delta-MoN (P63mc), +0.5% biaxial strain in the (0001) plane by DFT-PBE -> lattice constant a 5.774 Å, lattice constant c 5.655 Å, density 8.947 g/cm³, mean distance to the nearest neighbour 2.152 Å, shortest distance from Mo to its first shell of neighbours 2.139 Å, longest distance from Mo to its first shell of neighbours 2.231 Å; vs measured: unstrained MoN (hexagonal): density = 9.2 g/cm³ (298 K); unstrained MoN (hexagonal, P63mc): a = 5.725, c = 5.608 Å (superstructure cell with doubled axes)
C8PbSi7 (#156), uniaxial strain ε = +0.75% along [0001] by DFT (LDA) -> lattice constant a 3.133 Å, lattice constant c 20.84 Å, density 4.686 g/cm³, mean distance to the nearest neighbour 1.896 Å, shortest distance from Si to its first shell of neighbours 1.828 Å, longest distance from Si to its first shell of neighbours 1.915 Å
CuNi2Sn (#156) by DFT-PBE -> lattice constant a 4.240 Å, lattice constant c 10.40 Å, density 9.220 g/cm³, mean distance to the nearest neighbour 2.566 Å
Al4MoPt2Ru2 (#156) by DFT-r2SCAN -> lattice constant a 4.057 Å, lattice constant c 10.80 Å, density 8.588 g/cm³, mean distance to the nearest neighbour 2.491 Å
MoReS8W2 (#187), at 2 gigapascals by r2SCAN+D3(BJ) -> lattice constant a 3.158 Å, lattice constant c 23.96 Å, density 7.273 g/cm³, mean distance to the nearest neighbour 2.394 Å, shortest distance from W to its first shell of neighbours 2.400 Å, longest distance from W to its first shell of neighbours 2.401 Å
Co4Rh11Zn (#10) by DFT-PBE -> lattice constant a 6.350 Å, lattice constant b 5.721 Å, lattice constant c 6.472 Å, β of the conventional cell 90.50 °
PtCu5 (Cmmm), +2% uniaxial strain along [001] by DFT-r2SCAN -> lattice constant a 3.676 Å, lattice constant b 10.67 Å, lattice constant c 3.748 Å, density 11.59 g/cm³, mean distance to the nearest neighbour 2.530 Å, shortest distance from Pt to its first shell of neighbours 2.591 Å
GeSi9Sn6 (#160) by DFT-PBE -> lattice constant a 4.190 Å, lattice constant c 82.38 Å, density 4.128 g/cm³, mean distance to the nearest neighbour 2.476 Å, shortest distance from Si to its first shell of neighbours 2.361 Å, longest distance from Si to its first shell of neighbours 2.587 Å
Si4TaTi3 (#47) by DFT-PBEsol -> lattice constant a 3.552 Å, lattice constant b 4.332 Å, lattice constant c 7.541 Å, density 6.252 g/cm³, mean distance to the nearest neighbour 2.582 Å, shortest distance from Si to its first shell of neighbours 2.564 Å
Pd2Ge (P63/mmc), at 4.5 GPa by DFT-r2SCAN -> lattice constant a 4.255 Å, lattice constant c 5.580 Å, density 10.84 g/cm³, mean distance to the nearest neighbour 2.568 Å, mean distance from the Pd site to its first shell of neighbours 2.775 Å; vs measured: Pd2Ge (Fe2P type, P-62m) at ambient pressure: density = 10.69 g/cm³ (X-ray density)
Pt5SiTl (#123) by DFT-PBEsol -> lattice constant a 3.959 Å, lattice constant c 7.151 Å, density 17.90 g/cm³, mean distance to the nearest neighbour 2.546 Å, shortest distance from Si to its first shell of neighbours 2.444 Å, longest distance from Si to its first shell of neighbours 2.444 Å
Ba2O9SrTi3 (#65), uniaxial strain ε = +1.2% along [100] by DFT-r2SCAN -> lattice constant a 5.686 Å, lattice constant b 16.80 Å, lattice constant c 3.955 Å, density 5.711 g/cm³, mean distance to the nearest neighbour 2.145 Å, shortest distance from Ba to its first shell of neighbours 2.805 Å
AlGa2InO6 (#8) by DFT-PBE -> lattice constant a 12.59 Å, lattice constant b 3.130 Å, lattice constant c 5.985 Å, density 5.456 g/cm³, mean distance to the nearest neighbour 1.902 Å, β of the conventional cell 103.3 °
CGeO6Si (#3) by DFT-PBE -> lattice constant a 4.853 Å, lattice constant b 5.383 Å, lattice constant c 4.873 Å, density 3.082 g/cm³, mean distance to the nearest neighbour 1.504 Å, β of the conventional cell 118.0 °
Al2AsSb (#156) by DFT-PBE -> lattice constant a 4.216 Å, lattice constant c 6.949 Å, density 3.891 g/cm³, mean distance to the nearest neighbour 2.544 Å
HfMoSe3Te (P3m1), +3% biaxial strain in the (0001) plane by rev-vdW-DF2 -> lattice constant a 3.585 Å, lattice constant c 13.20 Å, density 7.223 g/cm³, mean distance to the nearest neighbour 2.667 Å, shortest distance from Hf to its first shell of neighbours 2.636 Å, longest distance from Hf to its first shell of neighbours 2.898 Å
HfNZr (#65), uniaxial strain ε = +2% along [010] by DFT-r2SCAN -> lattice constant a 7.494 Å, lattice constant b 7.820 Å, lattice constant c 3.263 Å, density 9.857 g/cm³, mean distance to the nearest neighbour 2.244 Å, shortest distance from N to its first shell of neighbours 2.223 Å
LiNbS3 (#167), at 16 gigapascals by DFT-PBEsol -> lattice constant a 6.210 Å, lattice constant c 14.72 Å, density 3.973 g/cm³, mean distance to the nearest neighbour 2.261 Å, shortest distance from Nb to another atom 2.337 Å
C2CrTa (#166), nonmagnetic calculation by DFT-PBEsol -> lattice constant a 3.050 Å, lattice constant c 14.33 Å, density 11.09 g/cm³, mean distance to the nearest neighbour 2.104 Å
CdSnSSe (Amm2), at 6 GPa by DFT-r2SCAN -> lattice constant a 3.993 Å, lattice constant b 3.847 Å, lattice constant c 11.41 Å, density 6.483 g/cm³, mean distance to the nearest neighbour 2.683 Å, mean distance from the Cd site to its 5 nearest neighbours 2.738 Å
Ga6SbBi5 (Pmm2), +2.4% uniaxial strain along [100] by DFT-r2SCAN -> lattice constant a 4.574 Å, lattice constant b 13.44 Å, lattice constant c 6.219 Å, density 6.886 g/cm³, mean distance to the nearest neighbour 2.727 Å, shortest distance from Bi to its first shell of neighbours 2.744 Å
AlGa2N3 (#9), biaxial ε∥ = -1%, (001) plane by DFT-PBE -> lattice constant a 5.455 Å, lattice constant b 9.447 Å, lattice constant c 5.524 Å, density 5.151 g/cm³, mean distance to the nearest neighbour 1.911 Å, shortest distance from Al to its first shell of neighbours 1.887 Å
NiPtCd2Al8 (P2/m), +0.75% biaxial strain in the (001) plane by DFT-PBEsol -> lattice constant a 7.361 Å, lattice constant b 4.213 Å, lattice constant c 7.462 Å, density 5.286 g/cm³, mean distance to the nearest neighbour 2.475 Å, shortest distance from Pt to its first shell of neighbours 2.460 Å
PdPt3Si4 (#6) by DFT-PBEsol -> lattice constant a 5.576 Å, lattice constant b 3.567 Å, lattice constant c 5.958 Å, density 11.27 g/cm³, mean distance to the nearest neighbour 2.424 Å, β of the conventional cell 90.09 °
In4GaP5 (Imm2) by DFT-r2SCAN -> lattice constant a 4.106 Å, lattice constant b 20.57 Å, lattice constant c 5.815 Å, density 4.625 g/cm³, mean distance to the nearest neighbour 2.479 Å, shortest distance from P to its first shell of neighbours 2.370 Å
N2NbV (#156), biaxial ε∥ = +0.5%, (0001) plane by DFT-PBE -> lattice constant a 2.878 Å, lattice constant c 11.07 Å, density 7.190 g/cm³, mean distance to the nearest neighbour 2.142 Å, shortest distance from Nb to its first shell of neighbours 2.194 Å, longest distance from Nb to its first shell of neighbours 2.243 Å
Pb2RuSnO6 (P4/mmm) by DFT-PBE -> lattice constant a 4.025 Å, lattice constant c 8.254 Å, density 9.069 g/cm³, mean distance to the nearest neighbour 2.179 Å
Ag2CrFO2 (#12) by PBE+U -> lattice constant a 5.334 Å, lattice constant b 3.079 Å, lattice constant c 19.96 Å, β of the conventional cell 90.30 °
WNbSe2Te2 (P3m1) by rev-vdW-DF2 -> lattice constant a 3.495 Å, lattice constant c 26.96 Å, density 8.033 g/cm³, mean distance to the nearest neighbour 2.661 Å, shortest distance from Se to its first shell of neighbours 2.570 Å, longest distance from Se to its first shell of neighbours 2.618 Å
Ca3N4SrZn2 (#38) by DFT-r2SCAN -> lattice constant a 5.173 Å, lattice constant b 5.181 Å, lattice constant c 12.62 Å, density 3.877 g/cm³, mean distance to the nearest neighbour 2.070 Å
C4ErHf (#47), biaxial ε∥ = +1.5%, (010) plane by DFT-PBEsol -> lattice constant a 2.746 Å, lattice constant b 3.598 Å, lattice constant c 6.227 Å, density 10.63 g/cm³, mean distance to the nearest neighbour 1.901 Å, shortest distance from Hf to its first shell of neighbours 2.379 Å
CGe3Ru4 (#146), uniaxial strain ε = +0.5% along [0001] by DFT-PBE -> lattice constant a 7.062 Å, lattice constant c 7.748 Å, density 9.441 g/cm³, mean distance to the nearest neighbour 2.193 Å, shortest distance from C to its first shell of neighbours 2.045 Å, longest distance from C to its first shell of neighbours 2.125 Å